DFT results

ωB97X-D3(BJ) gives the gas-phase ligand exchange MoO2I2 + Al(CH3)3 → MoO2(CH3)I + Al(CH3)2I a R_Mo–I (reacting bond in reactant 1) of 2.57 angstrom, a Mo–I Mayer bond order in the first reactant (reacting bond) of 1.12, a Hirshfeld charge of Mo in the first reactant of 0.75 e, a bond distance d(Al–C) (reactant 2, reacting bond) of 1.96 angstrom, a Mayer bond order (MBO) of the reactive Al–C bond in the second reactant of 1.05 and a Hirshfeld atomic charge q(Al) in the second reactant of 0.59 e. ωB97X-D3(BJ) gives the entrance-channel complex of the gas-phase MoI4 + SiH2Cl2 → MoClI3 + SiH2ClI exchange reaction (triplet) an interatomic distance R(Mo-I) for the bond cleaved during the reaction of 2.53 angstrom, a MBO of the Mo–I bond that breaks in the reaction of 1.25, an interatomic distance R(Si-Cl) for the bond cleaved during the reaction of 2.04 angstrom, a MBO of the Si–Cl bond that breaks in the reaction of 1.14, a Mo-Cl bond distance (bond that forms during the reaction) of 3.82 angstrom and a Mo-Cl MBO (bond formed on reaction) of 0.04. ωB97X-D3(BJ) gives the transition state of the gas-phase protolysis MoO2I2 + HCOOH → MoO2(HCOO)I + HI (singlet path) a breaking Mo–I bond length of 3.03 angstrom, a bond order (Mayer) of the Mo–I bond undergoing cleavage of 0.47, a breaking H–O bond length of 1.76 angstrom, a bond order (Mayer) of the H–O bond undergoing cleavage of 0.09, a Mo-O distance (forming bond) of 1.97 angstrom and a Mayer bond order of the forming Mo-O bond of 0.60. ωB97X-D3(BJ) gives the protolytic elimination of HCl from MoOCl4 + HI to form MoOCl3I in the gas phase a d(Mo–I) of the new bond in the first product of 2.63 angstrom, a Mo–I Mayer bond order in the first product (new bond) of 1.18, a Mo Hirshfeld charge (first product) of 0.76 e, a newly formed H–Cl bond distance in product 2 of 1.28 angstrom and a MBO(H–Cl) for the new bond in the second product of 0.99.